First-principles data

[r2SCAN+rVV10] Ag(111) on N-ended Ta2N(11−21) (ε-Fe2N structure): work of separation = 1.41 J/m², work of adhesion (lesser of the work of separation and twice the metal surface energy) = 1.41 J/m², contact angle θ = 82.1 deg, separation between the metal and substrate slabs = 1.93 Å
[r2SCAN+rVV10] I4/mmm WSi2(110) on I4/mmm MoSi2(110), fit 2: work of separation = 5.33 J/m², shortest nearest-neighbour distance across the interface = 2.60 Å, contact potential difference = 0.157 eV
[r2SCAN+rVV10] Im-3m Mo(111) on Fm-3m Ni(111): work of separation = 4.13 J/m², shortest nearest-neighbour distance across the interface = 2.42 Å, contact potential difference = -0.962 eV
[r2SCAN+rVV10] tetragonal Sn(110)/cubic La(111) junction, fit 2: work of separation = 2.34 J/m², shortest nearest-neighbour distance across the interface = 3.10 Å, contact potential difference = 1.18 eV
[r2SCAN+rVV10] Fm-3m Ag(111) on P2/c InTaO4(010) (remark: this method failed a lab check: work of separation): work of separation = 1.03 J/m²
[r2SCAN+rVV10] trigonal SrMg2As2(10-11)/orthorhombic CsPbBr3(010) junction, fit 2: work of separation = 0.650 J/m², shortest nearest-neighbour distance across the interface = 2.61 Å, dipole potential step across the interface = -1.37 eV
[r2SCAN+rVV10] α-CaF2(110)/monoclinic LaTaO4(100) junction: work of separation = 1.73 J/m², shortest nearest-neighbour distance across the interface = 2.29 Å, dipole potential step across the interface = -0.754 eV
[r2SCAN+rVV10] A15 Cr3Si(111)/hexagonal NbSi2(0001) junction: work of separation = 4.71 J/m², shortest nearest-neighbour distance across the interface = 2.29 Å, contact potential difference = 0.0889 eV
[r2SCAN+rVV10] cubic Cu3Au(100)/anti-ThCr2Si2-type Gd2BiO2(001) junction: work of separation = 3.04 J/m², shortest nearest-neighbour distance across the interface = 3.07 Å, contact potential difference = 0.851 eV
[r2SCAN+rVV10] Fm-3m CaTe(100) on F-43m YPtSb(100), fit 2: work of separation = 1.42 J/m², shortest nearest-neighbour distance across the interface = 2.94 Å, dipole potential step across the interface = -0.890 eV
[r2SCAN+rVV10] Pd(001)–Ca-terminated CaTiO3(010) interface (remark: this method failed a lab check: a work of adhesion's change between two substrates): work of separation = 1.23 J/m², work of adhesion (lesser of the work of separation and twice the metal surface energy) = 1.23 J/m², contact angle θ = 115 deg
[r2SCAN+rVV10] tetragonal Ga2AsP(100) [zincblende (110)]/cubic Ge(110) junction: work of separation = 2.23 J/m², shortest nearest-neighbour distance across the interface = 2.37 Å, dipole potential step across the interface = -0.0353 eV
[r2SCAN+rVV10] P63/mmc Zr(10-11) on R-3m Ba3V2O8(01-12), fit 3 (remark: this method failed a lab check: work of separation): work of separation = 1.48 J/m²
[r2SCAN+rVV10] Ibam SiS2(110) on C2/m AlNbO4(001): work of separation = 0.211 J/m², shortest nearest-neighbour distance across the interface = 2.91 Å, dipole potential step across the interface = -0.223 eV
[r2SCAN+rVV10] Mg(0001) on N-ended Ta2N(−12−11) (ε-Fe2N structure): work of separation = 2.40 J/m², work of adhesion (lesser of the work of separation and twice the metal surface energy) = 1.33 J/m², contact angle θ = 0 deg, separation between the metal and substrate slabs = 1.22 Å
[r2SCAN+rVV10] orthorhombic CsS(011)/monoclinic As2Te3(201) junction: work of separation = 0.202 J/m², shortest nearest-neighbour distance across the interface = 3.55 Å, dipole potential step across the interface = -1.23 eV